Formula, System, Method, Remark, "Ec (intrinsic, max. path slope, forward) [MV/cm]", "Homogeneous-switching coercive field from the path's steepest slope, backward [MV/cm]"
"V- and N-doped o-ZrO2 (Pca2₁), V on 12.5% of cation sites and N on 6.25% of anion sites", "0 GPa, one Zr28V4O60N4 quasirandom supercell, spatially uniform +P to −P switching, tetragonal pathway", LDA, the same calculation in r2SCAN+rVV10 missed its lab check; the polar phase is strongly distorted; a more distorted form of the stress-free polar phase is lower; real films switch at far lower fields, 17.0, 9.7
Be-Zr co-doped wurtzite AlN with 8.33% Be and 8.33% Zr on the cation sites, "no applied stress, one quasirandom Al40Be4Zr4N48 supercell, single-domain homogeneous reversal by way of the h-BN-type structure", PBEsol, the same calculation in r2SCAN+rVV10 missed its lab check; real films switch at far lower fields, 18.1, 19.2
Li-Ta co-doped wurtzite GaN with 4.17% Li and 4.17% Ta on the cation sites, "no applied stress, one quasirandom Ga44Li2Ta2N48 supercell, single-domain homogeneous reversal by way of the h-BN-type structure", r2SCAN+rVV10, this method missed its lab check; real films switch at far lower fields, 33.6, 31.5
polar orthorhombic (Pca21) Hf0.5Zr0.5O2 with Ca on 3.12% of the cation sites and Ta on 6.25% of the cation sites, "stress-free, one quasi-random Zr15Hf14Ta2CaO64 cell, uniform polarization reversal through the tetragonal structure", PBEsol, the same calculation in r2SCAN+rVV10 missed its lab check; real films switch at far lower fields, 13.0, 13.7